{"compound": "Co", "space_group": "No. 194", "system": "(0001) cleavage through a layer of substitutional Fe on Co sites, Γ_Fe = 4.78 nm⁻² (1 per 4 primitive 2D cells), cell charge q = 0, cleaved between atomic planes spaced by 1.98 Å", "method": "PBEsol", "remark": "this method missed its lab check", "change in the relaxed work of separation per Fe atom (its segregation energy from the crystal to the new surface, negative if it embrittles) [eV]": -0.04, "relative change in the relaxed work of separation (from the pure crystal's) [%]": -0.7}
{"compound": "Cu", "space_group": "No. 225", "system": "(111) cleavage through a layer of substitutional Fe on Cu sites, Γ_Fe = 4.52 nm⁻² (1 per 4 primitive 2D cells), cell charge q = 0, cleaved between atomic planes spaced by 2.06 Å", "method": "RPBE on rescaled r2SCAN geometries", "remark": "the same calculation in r2SCAN missed its lab check", "change in the relaxed work of separation per Fe atom (its segregation energy from the crystal to the new surface, negative if it embrittles) [eV]": 0.17, "relative change in the relaxed work of separation (from the pure crystal's) [%]": 5.1}